Calculated properties

At the harmonic transition-state theory on RPBE//rev-vdW-DF2 level, the reaction Ru(CO)4* → Ru(CO)3* + CO* on Ru/Si-terminated CsCl-type RuSi(110) precovered with 6.2 CH3 per nm² (slab area 0.97 × 10⁻¹⁴ cm² per cell) (remark: the surface itself rearranges; an adsorbed state may be short-lived; the layer rearranges into a higher form than its reference, and a lower one may exist; no saddle, as the path falls straight to the products; may be too fast, as any rise to the separated fragments isn't counted) shows a log10 of the forward rate constant in s⁻¹ (200 °C) of 13.0, a log10 of the forward rate constant in s⁻¹ (300 °C) of 13.1 and a log10 of the forward rate constant in s⁻¹ (400 °C) of 13.1.

At the r2SCAN+rVV10 level, a surface Ni atom (bonded to 9 Ni, and to Mo of the adsorbate; level with the adsorbate-free surface's top heavy atom) beside the adsorbed product of the step MoO2Cl2 → MoO2Cl* + Cl* on clean Ni(111) (surface coverage 1.20 nm⁻²) (remark: the product may have lower forms) shows a shortest bond length Ni-Ni of 2.41 Å, a longest bond length Ni-Ni of 2.55 Å and a bond length Ni-Mo (to the adsorbate) of 2.32 Å.

According to r2SCAN, the H_i defect in MgO (μ_tot(q = +1) = 0 μB, μ_tot(q = 0) = 1 μB) (remark: one charge is never the lowest (negative U); one vibration describes it poorly; from an extrapolated curve; such values missed their lab check) has a Huang Rhys factor (charge 0, from the geometry of charge +1) of 37.

At the TASK level, a Si vacancy near the interface of nitrided SiO2 on Si0.75Ge0.25(110) strained to Si (8.5 Å into the Si0.75Ge0.25 from interface 1, at a site bonded to 3 Ge + 1 Si) (remark: one site in one model; shallow levels aren't counted) shows a stable charge with the Fermi level at the VBM of Si0.75Ge0.25 of 0.00 e and a stable charge with the Fermi level at the CBM of Si0.75Ge0.25 of -2 e.

According to DD-RSH-CAM, the B_i defect in rhombohedral Bi2Se3 has a distance from the B atom to its nearest neighbour, Se (charge +3) of 2.07 Å and a distance from the B atom to its nearest neighbour, Se (charge +1) of 2.08 Å.

At the LAK ΔSCF on r2SCAN geometries level, an O atom (neighbours Ga at 1.85 Å (which has 4 O), Ga at 1.89 Å (4 O), Ga at 1.89 Å (4 O)) in amorphous In-Ga oxide (In:Ga = 1:5) (defect-free, quenched sample 4) (remark: not checked against measurements; a learned potential made the glass) shows a core-level O 1s binding-energy shift (relative to its element's mean in the defect-free film) of 0.38 eV.

At the HSE06 level, the Pt_i defect in 4H-CSi (No. 186) (4H polytype, charge -1, spin 1/2, about C1 symmetry, nucleus: C with 4 Si at 1.81 to 1.89 Å, 1.81 Å from the atom with the most spin) shows an isotropic ¹³C hyperfine coupling a of 31.1 MHz, an axial ¹³C hyperfine coupling b (A∥ = a + 2b) of 4.23 MHz, a net spin on the atom (in its Voronoi cell) of 0.045 electrons, a net s spin on the atom (in its PAW sphere) of 0.005 electrons and a net p spin on the atom (in its PAW sphere) of 0.018 electrons.

According to HSE06, Ta on Ga's site in β-Ga2O3 (C2/m) (charge +1, spin 1/2, on the Ga site with 6 O at a mean 2.00 Å, about Cs symmetry, nucleus: Ta with 6 O at 1.97 to 2.14 Å, part of the defect and with the most spin) (remark: transition-metal guests' couplings missed their lab check; sensitive to the k-mesh; much of the isotropic part may be the PAW potential's error; the PAW potential made test molecules' isotropic parts too large; rough, as it's sensitive to the k-mesh; the orbital term is left out, and may be large; the isotropic part lacks core polarization; in a test radical the isotropic part was over 25% off the all-electron value) has an isotropic ¹⁸¹Ta hyperfine coupling a of -182 MHz.

At the r2SCAN+rVV10 level, the Gd_Al defect in AlSb (remark: this charge state isn't settled) shows a Bader charge of the Gd atom (defect charge 0) of 1.55 e and a Bader charge of the Gd atom (defect charge -1) of 1.36 e.

At the r2SCAN+rVV10 level, one triplet O2 molecule in amorphous HfO2 network (guest stationary in the most stable position of one cell, its centre 2.2 Å from the nearest atom of the empty glass, nearest guest–host pair O–O at 2.45 Å) (remark: a learned potential made the glass; the search can miss sites where the gas takes an electron or reacts) shows a harmonic wavenumber of the guest with the glass held still (highest mode) of 1520 cm-1, a harmonic wavenumber of the guest with the glass held still (2nd highest mode) of 290 cm-1, a harmonic wavenumber of the guest with the glass held still (3rd highest mode) of 250 cm-1, a harmonic wavenumber of the guest with the glass held still (4th highest mode) of 200 cm-1, a harmonic wavenumber of the guest with the glass held still (5th highest mode) of 180 cm-1 and a harmonic wavenumber of the guest with the glass held still (6th highest mode) of 150 cm-1.

According to HSE06 on r2SCAN geometries, an O atom (bonded to 2 Ga and 1 Zn; 3.26 Å from the defect) at interstitial H (charge -1; as H on metal; nearest metals Zn at 1.6 Å, Zn at 1.7 Å, Zn at 2.8 Å, Zn at 3.1 Å and Zn at 3.2 Å) in Ga-Zn-O in the amorphous phase (Ga:Zn at. ratio 1:5) (remark: such values missed their lab check; a learned potential made the glass; usually not the lowest form at this charge; includes a lasting rearrangement of the glass; the sign means little, as η is near 1) has a quadrupole coupling C_Q of ¹⁷O of 4.89 MHz.

At the G0W0@ωB97X-D3(BJ)//ωB97X-D3(BJ) level, gaseous RuCpMe(CO)2 (name: dicarbonyl(cyclopentadienyl)(methyl)ruthenium) (remark: not checked against measurements) shows a binding energy of occupied level 7 (counted from the highest, with levels of like energy grouped) of 13.2 eV, a binding energy of occupied level 8 (counted from the highest, with levels of like energy grouped) of 13.7 eV, a binding energy of occupied level 9 (counted from the highest, with levels of like energy grouped) of 14.2 eV, a binding energy of occupied level 10 (counted from the highest, with levels of like energy grouped) of 14.5 eV, a binding energy of occupied level 11 (counted from the highest, with levels of like energy grouped) of 15.2 eV and a binding energy of occupied level 12 (counted from the highest, with levels of like energy grouped) of 15.5 eV.

At the r2SCAN with HSE06 band edges level, Bi on Ce's site in ceria (CeO2) (with the pure elements as reservoirs) (remark: not checked against measurements) shows a formation energy with Fermi level in mid gap of 8.32 eV and a most stable charge with Fermi level in mid gap of -1 e.

According to detailed balance with unit sticking on RPBE//rev-vdW-DF2, MoO2I2 adsorbed on tetragonal MoSi2(110) with mixed Mo/Si termination (remark: the same calculation in rev-vdW-DF2 missed its lab check on binding energies) has a log10 of the desorption rate constant in s⁻¹ (200 °C) of -7.5, a log10 of the desorption rate constant in s⁻¹ (300 °C) of -3.0 and a log10 of the desorption rate constant in s⁻¹ (400 °C) of 0.0.

At the harmonic transition-state theory on rev-vdW-DF2 level, the reaction Ru(acac)3* → Ru(CH3C(O)CHC(CH2)O)(acac)2* + H* on Ru(0001) precovered with 15.7 Si per nm² (1.59 nm² cell, acac: acetylacetonate) (remark: this method missed its lab check on clean surfaces' barriers; the search may have missed a lower arrangement of the layer) shows a log10 of the forward rate constant in s⁻¹ (200 °C) of 5.8, a log10 of the forward rate constant in s⁻¹ (300 °C) of 7.0, a log10 of the forward rate constant in s⁻¹ (400 °C) of 7.8, a log10 of the backward rate constant in s⁻¹ (300 °C, per site at unit coverages) of -11.6 and a log10 of the reaction probability per collision from the gas (300 °C) of -3.5.

According to rev-vdW-DF2, the band of the O-H stretch of weakly hydrogen-bonded OH bonded to Si (2 modes per cell) at the reacting site after the step Ta-O-H* + HfCl4 → Ta-O-HfCl3* + HCl (earlier: TaCl5 binds at O-H and loses Cl as HCl, then H2O replaces the grafted group's Cl with OH, releasing HCl (four times)) on Q³ α-cristobalite SiO2(101) surface (4.9 SiOH nm⁻²) (computational cell 1.6 nm² in area) (remark: such values missed their lab check in r2SCAN+rVV10; the product may have lower forms) has a harmonic wavenumber (intensity-weighted mean) of 3573 cm-1.

According to RPBE on rescaled r2SCAN geometries, the interstitial-interstitial C–F complex in tetragonal Al2Cu (No. 140) (structure: θ phase, supercell: 96 sites, pair distance: 3.10 Å, shared host neighbours: none, C coordination: 4 Al, F coordination: 2 Al) (remark: not checked against measurements; the interaction reaches far, so further shells and periodic images may matter) has a binding energy (positive if they attract) of 0.210 eV.

At the harmonic transition-state theory on r2SCAN+rVV10//rev-vdW-DF2 level, the reaction Al(CH3CH(CH2)CH3)2* + ZrI4* → Al(CH3CH(CH2)CH3)2I* + ZrI3* on Al-terminated D023-ZrAl3(110) (remark: the same calculation in rev-vdW-DF2 missed its lab check on barriers; close to its periodic image, so may depend on the cell's size) shows a log10 of the forward rate constant in s⁻¹ (200 °C, per site at unit coverages) of 5.3, a log10 of the forward rate constant in s⁻¹ (300 °C, per site at unit coverages) of 6.6, a log10 of the forward rate constant in s⁻¹ (400 °C, per site at unit coverages) of 7.5 and a log10 of the backward rate constant in s⁻¹ (300 °C, per site at unit coverages) of 10.4.

At the PBE0-D3(BJ)/SMD//B3LYP-D4 level, W–N bond scission by H3PO4(aq) in the WO2(OH)-NHWO2OH cluster model of an oxidized W nitride surface (1 M etchant, 3 more waters treated explicitly, bond from the metal to the incoming group forms first) (remark: this method missed its lab check; the change with temperature is unreliable; the vibrations don't confirm a saddle; the metal has fewer neighbors than in many solids, so may react far more easily than its film; the metal may hold too few waters; ωB97M-V's barriers on metals are below measured ones; forms with a further bridge, which can be much lower, were left out) shows a log10 of the Eyring rate per bond in s⁻¹ (80 °C, 1 mol/L of etchant) of 8.5 and a log10 of the Eyring rate per bond in s⁻¹ (160 °C, 1 mol/L of etchant) of 9.5.

According to LDA, Hf0.25Zr0.75O2:Ba (Pca2₁, 3.12% cation-site substitution, 1.56% of O sites vacant for charge balance) (zero stress, one Zr24Hf7BaO63 SQS supercell, coherent switching, oxygen moving across the cation planes, Pbcm pathway) (remark: the same calculation in r2SCAN+rVV10 missed its lab check; real films switch at far lower fields) has an intrinsic coercive field from the path's steepest slope (forward) of 15.8 MV/cm and an intrinsic coercive field from the path's steepest slope (backward) of 16.7 MV/cm.

According to HSE06, a nearest-neighbor N_O–N_O pair in ordered Hf0.5Zr0.5O2 (No. 7) (polar orthorhombic phase, Hf and Zr in alternate (001) planes, charge +1, spin 1/2, on the O site with 1 Hf and 2 Zr at a mean 2.11 Å and the O site with 1 Hf and 2 Zr at a mean 2.11 Å, about C1 symmetry, nucleus: Hf with 6 O at 2.04 to 2.25 Å and 1 N at 2.34 Å, 3.18 Å from the atom with the most spin) (remark: the isotropic part lacks core polarization) has an isotropic ¹⁷⁷Hf hyperfine coupling a of 81.7 MHz and an axial ¹⁷⁷Hf hyperfine coupling b (A∥ = a + 2b) of 5.69 MHz.

According to PBEsol on r2SCAN+rVV10 geometries, a free-standing (100) film of 8 cation layers cut from rock salt (Fm-3m) ZnO (2×2 cell, with 2 H2O taken up on each face per 36 Å² cell) (remark: not checked against measurements) has an energy relative to the bulk wurtzite (P63mc) phase and free H2O at 0 K of 244.1 meV per cation and an energy of the crystal that it was cut from relative to the bulk wurtzite (P63mc) phase of 226.5 meV per cation.

According to TASK on r2SCAN+rVV10 geometries, a shorted capacitor of polar (Pca21) Hf0.5Zr0.5O2 (001) between Ti-ended TiN(111) electrodes (8 cation planes thick, ordered alloy, rock-salt TiN strained to fit the film, abrupt single-domain model, polarization counted from cubic fluorite, with 1/2 O removed for each outermost cation at its top interface, at the top electrode) (remark: the same calculation in r2SCAN+rVV10 missed its lab check; includes any change in the interface's bonding) has a change in the electron barrier on polarization switching (pointing away from the electrode minus toward it) of 0.72 eV.

At the DD-PBE0 on HSE06 geometries level, Tc on Si's site in beta-Si3N4 (P63/m) (charge 0, spin 1/2, about Cs symmetry, nucleus: Tc with 4 N at 1.87 to 2.02 Å, part of the defect and with the most spin) shows a net spin on the atom (in its Voronoi cell) of 0.736 electrons.